Simulation summary

According to MACE-MPA-0 (machine-learned potential), C4Si3Ti (space group P3m1) (remark: without LO-TO splitting) has a highest zone-center phonon of 785 cm-1.